Computed values

Compound, Space group, Case, Method, Remark, Result
CdHgZn2Te4, Pmm2, "Al substituting for Zn, 1 in 8", PBEsol, -, calculated widest band gap in the vicinity of the Fermi level 0.401 eV; calculated HOMO-LUMO gap 0.000 eV
AlAuCaSr(110) surface, Amm2, t_film = 10.9 Å, PBEsol, -, surface energy 0.7 J m-2
Ge3Sc5, Fmmm, "neutral Sc vacancy defect (11-fold site), calculated in a cell of 32 atoms", HSE06, -, N(E) within ~0.4 eV of E_F 0.573 states/eV per atom
Sc4GaAl2N7, Cm, "neutral Sc vacancy (site 1 of 4), 28-atom cell, from the pure elements", HSE06, doubtful: it includes the strain energy of another functional's geometry, E_form 10.9 eV